| compound | space group | system | functional | remark | ionisation energy [eV] | measured |
|---|---|---|---|---|---|---|
| InBNP | #160 | (11-20) surface plane, d_slab = 10.2 Å | DFT-PBE | - | 4.7 | - |
| wurtzite germanium carbide | #186 | (10-10) surface plane, H-capped slab of thickness 11.2 Å | DFT-PBEsol | - | 4.4 | - |
| BiSbTe3 | #160 | two-dimensional (2D) nanosheet, thickness of 3 layers | optB86b-vdW | doubtful | 4.9 | - |
| CdI2-type hafnium diselenide | - | two-dimensional (2D) nanosheet, thickness of 3 layers | r2SCAN+rVV10 | - | 5.8 | - |
| baddeleyite-type NbNO | - | (0 1 0) surface plane, d_slab = 10.0 Å | HSE06@PBE | - | 3.8 | - |
| lead sulfide | #186 | (10-10) surface plane, d_slab = 14.2 Å | DFT-HSE06 | - | 5.1 | PbS (Fm-3m): ionisation energy 5 eV (photoemission threshold) |
| HgCd2SeTe2 | #156 | (11-20) surface plane, d_slab = 9.0 Å | HSEsol | - | 5.8 | - |
| BiSbSeTe2 | #12 | two-dimensional (2D) nanosheet, thickness of 2 layers | PBEsol+D3(BJ) | - | 4.8 | - |